W(CO)6/bixbyite-Y2O3(111) (clean surface) (non-dissociative adsorption, θ = 0.52 nm⁻²) was studied in r2SCAN+rVV10, where its shortest bond from adsorbate O to surface Y equals 2.37 Å, its shortest bond from adsorbate C to surface O equals 1.35 Å, its largest change in W-C bond length on adsorption equals 0.203 Å and its largest change in C-O bond length on adsorption equals 0.110 Å.